First-principles data

With r²SCAN+rVV10, we obtain for tetragonal RbCuZnS₂ (space group #119) a D_calc of 4.51 g/cm³, a decomposition energy ΔE_d (compound minus competing phases) of 11 meV/atom and an atomisation energy per atom of 3.48 eV atom⁻¹. In experiments on RbCuZnS2 (tetragonal, I4/mmm), the density is 4.34 g/cm³ (X-ray density).
Calculations on RbCu3S2 (space group P-3m1) with PBE yield a D_calc of 3.57 g/cm³, a decomposition energy ΔE_d (compound minus competing phases) of -65 meV/atom and an atomisation energy per atom of 3.45 eV atom⁻¹.
With HSE06, we obtain for monoclinic KMoF₄ (space group #12) a calculated E_gap of 3.68 eV.
Calculations on monoclinic CeTcSi₂ (space group #11) with PBE yield a D_calc of 6.54 g/cm³, a decomposition energy ΔE_d (compound minus competing phases) of 32 meV/atom, an atomisation energy per atom of 5.76 eV atom⁻¹ and a density of states at the Fermi level of 1.34 per eV per atom.
Calculations on CsNbS3 (space group P63mc) with HSE06 yield a calculated E_gap of 1.12 eV.
With r²SCAN+U, we obtain for monoclinic FeO (space group #15) a current spin polarization P (maximized over direction) of 0.0 %, a maximum altermagnetic spin splitting of 0.00 eV, an average altermagnetic spin splitting of 0.000 eV and a stabilization energy of the best altermagnetic state over the best non-altermagnetic state of -18.5 meV per magnetic atom.
Calculations on hexagonal TlAg₃O₃ (space group #176) with r²SCAN yield a D_calc of 8.87 g/cm³, a decomposition energy ΔE_d (compound minus competing phases) of 144 meV/atom, an atomisation energy per atom of 2.98 eV atom⁻¹ and a density of states at the Fermi level of 0.11 per eV per atom.
With r²SCAN+rVV10, we obtain for triclinic AlRuCl₇ (space group #2) a largest atomic magnetic moment of 1.13 Bohr magnetons, a saturation magnetisation μ_0M_s of 0.00 T and a min(E_non-FM) − E_FM of -4 meV per magnetic atom.
With r²SCAN+rVV10, we obtain for cubic Ni₃HgN (space group #221) a magnetic moment per atom of 0.00 μB/atom.
Calculations on monoclinic Na₂LiAlF₆ (space group #14) with r²SCAN+rVV10 yield a ΔE_f of -3.49 eV atom⁻¹.
Calculations on K2NiPdF6 (space group P4/mmm) with r²SCAN+U yield a D_calc of 4.18 g/cm³ and a decomposition energy ΔE_d (compound minus competing phases) of 13 meV/atom.
With r²SCAN, we obtain for tetragonal Bi₂InO₄Cl (space group #123) a magnetic moment per atom of 0.00 μB/atom.
With r²SCAN+U, we obtain for NaMn2F6 (space group C2) a D_calc of 3.67 g/cm³ and a decomposition energy ΔE_d (compound minus competing phases) of 47 meV/atom.
With HSEsol, we obtain for half-Heusler LiMgBi (space group #216) a calculated E_gap of 0.78 eV. In the lab, LiMgBi (F-43m) shows a band gap of 0.4 eV (antifluorite type).
Calculations on hexagonal KCaP (space group #187) with HSEsol yield a mean atomic volume of 33.6 Å³ per atom.
Calculations on orthorhombic NbNI (space group #59) with r²SCAN+D3 yield a magnetic moment per atom of 0.00 μB/atom.
With r²SCAN, we obtain for rhombohedral Mn₃Co₇Ni₂Ge₄ (space group #166) a D_calc of 8.78 g/cm³, an atomisation energy per atom of 4.46 eV atom⁻¹ and a density of states at the Fermi level of 0.306 per eV per atom.
With r²SCAN+rVV10, we obtain for rhombohedral CrSbO₃ (space group #161) a magnetic moment per atom of 0.00 μB/atom.
With r²SCAN+rVV10, we obtain for beta-Hg₂MoO₄ a ΔE_f of -1.38 eV atom⁻¹.
Calculations on cubic Sr₂ScNbO₆ (space group #225) with r²SCANh yield a calculated E_gap of 4.13 eV.
With PBE, we obtain for Zr2Ir2Si (space group C2/c) a ΔE_f of -0.92 eV atom⁻¹.
Calculations on cubic MnNi₆AlH (space group #216) with r²SCAN yield a magnetic moment per atom of 0.66 μB/atom.
With G0W0 from r²SCAN, we obtain for monoclinic KSiBO₄ (space group #8) a calculated direct–fundamental quasiparticle gap difference (G₀W₀, electron–hole interaction neglected) of 0.07 eV.
With r²SCAN, we obtain for KNaO2 (space group I4122) a calculated direct band gap of 1.39 eV.
With PBE against the same structure, we obtain for rhombohedral CsYCdTe₃ (space group #160) (compare: structure) a ΔE_PBE relative to the trial's reported lower-energy structure of 37 meV/atom.
Calculations on tetragonal Ti₄N₅ (space group #87) with derived from r²SCAN and from the RPA on formation and cohesion (on PBE's orbitals) yield a RPA correction to the formation energy of 0.24 eV atom⁻¹.
With r²SCAN+rVV10, we obtain for rhombohedral Li₄AgI₅ (space group #160) a D_calc of 4.51 g/cm³, a decomposition energy ΔE_d (compound minus competing phases) of 30 meV/atom and an atomisation energy per atom of 2.81 eV atom⁻¹.
With r²SCAN, we obtain for orthorhombic Hf₂Ni₂OsIr₃ (space group #65) a D_calc of 17.72 g/cm³, a decomposition energy ΔE_d (compound minus competing phases) of 69 meV/atom, an atomisation energy per atom of 7.03 eV atom⁻¹ and a density of states at the Fermi level of 0.58 per eV per atom.
With r²SCAN+U, we obtain for rhombohedral Mn₃Si₂F₆ (space group #166) a largest atomic magnetic moment of 4.29 Bohr magnetons, a saturation magnetisation μ_0M_s of 0.00 T and a min(E_non-FM) − E_FM of -7 meV per magnetic atom.
With PBE, we obtain for monoclinic K₂PdCl₆ (space group #14) a D_calc of 2.63 g/cm³, a decomposition energy ΔE_d (compound minus competing phases) of -93 meV/atom and an atomisation energy per atom of 2.76 eV atom⁻¹.
Calculations on orthorhombic Cs₂CuSb (space group #63) with HSE06 yield a mean atomic volume of 41.2 Å³ per atom.
Calculations on rhombohedral NaSnF₃ (space group #161) with DD-r²SCANH with spin-orbit coupling yield a DD-r²SCANH E_g(min. direct) − E_g(fundamental) of 0.01 eV.